monoclinic Ga2O3, carbon-germanium pair (CO–GeGa), charge 0, spin 1/2, on the Ga site with 4 O at a mean 1.84 Å and the O site with 3 Ga at a mean 1.87 Å, about C1 symmetry, nucleus: O with 3 Ga at 1.85 to 1.94 Å, 2.75 Å from the atom with the most spin; HSE; ¹⁷O isotropic hyperfine coupling constant: -28.7 MHz; anisotropic part b of the ¹⁷O hyperfine interaction (A∥ = a_iso + 2b): -7.54 MHz; ¹⁷O quadrupole coupling constant: 6.41 MHz; quadrupolar asymmetry parameter η_Q: 0.09; N↑ − N↓ in the atom's Voronoi cell: 0.050 electrons; local s-channel spin population (PAW-sphere projection): 0.003 electrons
O4 Si1 Zr1 [#141], yttrium atom occupying a zirconium lattice site (YZr), charge +1, spin 1, about C1 symmetry, nucleus: O with 1 Si at 1.66 Å and 2 Zr at 2.22 to 2.28 Å, 2.45 Å from the atom with the most spin; PBEsol on HSE06 geometries; ¹⁷O isotropic hyperfine coupling constant: -9.41 MHz; anisotropic part b of the ¹⁷O hyperfine interaction (A∥ = a_iso + 2b): -16.7 MHz; ¹⁷O quadrupole coupling constant: 2.55 MHz; N↑ − N↓ in the atom's Voronoi cell: 0.215 electrons
HfSiO4 [I41/amd], vacancy of Si, charge +2, spin 2, about Cs symmetry, nucleus: O with 1 O at 1.32 Å and 1 Hf at 2.27 Å, 6.44 Å from the atom with the most spin; PBEsol on HSE06 geometries (remark: a lower, rearranged state exists; the state is in doubt); ¹⁷O isotropic hyperfine coupling constant: -4.52 MHz; anisotropic part b of the ¹⁷O hyperfine interaction (A∥ = a_iso + 2b): -21.1 MHz; N↑ − N↓ in the atom's Voronoi cell: 0.545 electrons
HfZrO4 [Pc], La on Hf's site next to Sc on Hf's site, polar orthorhombic phase, Hf and Zr in alternate (001) planes, charge -1, spin 1/2, about C1 symmetry, nucleus: O with 1 O at 2.08 Å, 2 Zr at 2.17 to 2.29 Å, 1 Hf at 2.20 Å and 1 Sc at 2.31 Å, 2.08 Å from the atom with the most spin; PBEsol on HSE06 geometries (remark: this charge is never the stable one); ¹⁷O isotropic hyperfine coupling constant: -57.3 MHz; anisotropic part b of the ¹⁷O hyperfine interaction (A∥ = a_iso + 2b): -58.2 MHz; ¹⁷O quadrupole coupling constant: -5.64 MHz; N↑ − N↓ in the atom's Voronoi cell: 0.371 electrons
monoclinic HfO2, silicon-silicon pair (SiHf–SiHf), charge -1, spin 1/2, about C1 symmetry, nucleus: O with 3 Hf at 2.11 to 2.21 Å, 2.59 Å from the atom with the most spin; DD-PBE0 on HSE06 geometries (remark: this charge is never the stable one); ¹⁷O isotropic hyperfine coupling constant: -39.8 MHz; anisotropic part b of the ¹⁷O hyperfine interaction (A∥ = a_iso + 2b): -6.88 MHz; ¹⁷O quadrupole coupling constant: 0.92 MHz; N↑ − N↓ in the atom's Voronoi cell: 0.061 electrons
quartz (SiO2) [#154], hafnium-hafnium pair (HfSi–HfSi), charge +1, spin 1/2, about C1 symmetry, nucleus: O with 1 Si at 1.61 Å and 1 Hf at 1.90 Å, 2.51 Å from the atom with the most spin; HSE; ¹⁷O isotropic hyperfine coupling constant: -7.49 MHz; anisotropic part b of the ¹⁷O hyperfine interaction (A∥ = a_iso + 2b): -9.12 MHz; ¹⁷O quadrupole coupling constant: -2.69 MHz; quadrupolar asymmetry parameter η_Q: 0.43; N↑ − N↓ in the atom's Voronoi cell: 0.049 electrons; local s-channel spin population (PAW-sphere projection): 0.001 electrons
alpha-Al2O3 [#167], calcium-hydrogen pair (Ca_{Al}–H_{i}), charge +1, spin 1/2, about C1 symmetry, nucleus: O with 3 Al at 1.85 to 1.94 Å, 1 Ca at 2.08 Å and 1 O at 2.10 Å, 2.1 Å from the atom with the most spin; r2SCAN on HSE06 geometries (remark: in a test radical the isotropic part was over 25% off the all-electron value); ¹⁷O isotropic hyperfine coupling constant: -92.3 MHz; anisotropic part b of the ¹⁷O hyperfine interaction (A∥ = a_iso + 2b): -61.6 MHz
m-ZrO2, titanium-oxygen pair (Ti_{Zr}–O_{i}), charge -1, spin 1/2, about C1 symmetry, nucleus: O with 2 O at 2.04 to 2.34 Å and 3 Zr at 2.13 to 2.32 Å, part of the defect and with the most spin; PBEsol on HSE06 geometries (remark: this charge is never the stable one); ¹⁷O isotropic hyperfine coupling constant: -37.8 MHz; anisotropic part b of the ¹⁷O hyperfine interaction (A∥ = a_iso + 2b): -82.2 MHz; ¹⁷O quadrupole coupling constant: -6.88 MHz; N↑ − N↓ in the atom's Voronoi cell: 0.522 electrons
bixbyite In2O3 [Ia-3], Ga on In's site next to Ga on In's site, charge +1, spin 1/2, on the In site with 6 O at a mean 2.18 Å and the In site with 6 O at a mean 2.19 Å, about C1 symmetry, nucleus: O with 4 In at 2.13 to 2.27 Å, 2.65 Å from the atom with the most spin; HSE; ¹⁷O isotropic hyperfine coupling constant: -11.3 MHz; anisotropic part b of the ¹⁷O hyperfine interaction (A∥ = a_iso + 2b): -13.8 MHz; ¹⁷O quadrupole coupling constant: -1.27 MHz; quadrupolar asymmetry parameter η_Q: 0.49; N↑ − N↓ in the atom's Voronoi cell: 0.076 electrons; local s-channel spin population (PAW-sphere projection): 0.002 electrons
B4 ZnO, lithium-sulfur pair (LiZn–SO), charge 0, spin 1/2, about Cs symmetry, nucleus: O with 4 Zn at 1.95 to 1.99 Å, 3.34 Å from the atom with the most spin, mean of 2 alike; PBEsol on HSE06 geometries (remark: this charge is never the stable one); ¹⁷O isotropic hyperfine coupling constant: -3.06 MHz; anisotropic part b of the ¹⁷O hyperfine interaction (A∥ = a_iso + 2b): -6.26 MHz; ¹⁷O quadrupole coupling constant: -0.77 MHz; N↑ − N↓ in the atom's Voronoi cell: 0.038 electrons
cubic Y2O3 [Ia-3], Ge on Y's site next to interstitial O, charge 0, spin 1/2, on the Y site with 6 O at a mean 2.28 Å, about C1 symmetry, nucleus: O with 1 Ge at 1.75 Å and 3 Y at 2.43 to 3.03 Å, 2.19 Å from the atom with the most spin; r2SCAN on HSE06 geometries (remark: this charge is never the stable one; in a test radical the isotropic part was over 25% off the all-electron value); ¹⁷O isotropic hyperfine coupling constant: -114 MHz; anisotropic part b of the ¹⁷O hyperfine interaction (A∥ = a_iso + 2b): -24.8 MHz
rutile SnO2 [P42/mnm], Tc on Sn's site, charge 0, spin 3/2, about D2h symmetry, nucleus: O with 1 Tc at 2.02 Å and 2 Sn at 2.07 Å, 2.02 Å from the atom with the most spin, mean of 4 alike; DD-PBE0 on HSE06 geometries; ¹⁷O isotropic hyperfine coupling constant: 0.16 MHz; anisotropic part b of the ¹⁷O hyperfine interaction (A∥ = a_iso + 2b): -2.91 MHz; ¹⁷O quadrupole coupling constant: 6.18 MHz; N↑ − N↓ in the atom's Voronoi cell: 0.078 electrons
A-type La2O3, hafnium-nitrogen pair (HfLa–NO), charge +1, spin 1/2, on the O site with 6 La at a mean 2.73 Å, about C1 symmetry, nucleus: O with 4 La at 2.36 to 2.48 Å, 4.88 Å from the atom with the most spin; r2SCAN on HSE06 geometries (remark: this charge is never the stable one; in a test radical the isotropic part was over 25% off the all-electron value); ¹⁷O isotropic hyperfine coupling constant: -5.53 MHz; anisotropic part b of the ¹⁷O hyperfine interaction (A∥ = a_iso + 2b): -2.44 MHz
rutile GeO2 [#136], arsenic-vacancy pair (AsGe–VO), charge 0, spin 1/2, about Cs symmetry, nucleus: O with 3 Ge at 1.86 to 1.96 Å, 1.96 Å from the atom with the most spin, mean of 2 alike; HSE (remark: this charge is never the stable one); ¹⁷O isotropic hyperfine coupling constant: -86.7 MHz; anisotropic part b of the ¹⁷O hyperfine interaction (A∥ = a_iso + 2b): -8.61 MHz; ¹⁷O quadrupole coupling constant: 7.83 MHz; quadrupolar asymmetry parameter η_Q: 0.08; N↑ − N↓ in the atom's Voronoi cell: 0.061 electrons; local s-channel spin population (PAW-sphere projection): 0.010 electrons
rutile TiO2 [P42/mnm], Ag on Ti's site, charge -2, spin 1/2, about C2h symmetry, nucleus: O with 2 Ti at 1.85 Å and 1 Ag at 2.12 Å, 2.12 Å from the atom with the most spin, mean of 2 alike; PBEsol on HSE06 geometries; ¹⁷O isotropic hyperfine coupling constant: -27.4 MHz; anisotropic part b of the ¹⁷O hyperfine interaction (A∥ = a_iso + 2b): -5.85 MHz; ¹⁷O quadrupole coupling constant: -2.77 MHz; N↑ − N↓ in the atom's Voronoi cell: 0.039 electrons
Mg1 O1 [#225], boron-fluorine pair (BMg–FO), charge -1, spin 1/2, about Cs symmetry, nucleus: O with 5 Mg at 1.98 to 2.06 Å, 3.24 Å from the atom with the most spin; DD-PBE0 on HSE06 geometries; ¹⁷O isotropic hyperfine coupling constant: -8.59 MHz; anisotropic part b of the ¹⁷O hyperfine interaction (A∥ = a_iso + 2b): -1.36 MHz; ¹⁷O quadrupole coupling constant: 1.53 MHz; N↑ − N↓ in the atom's Voronoi cell: 0.013 electrons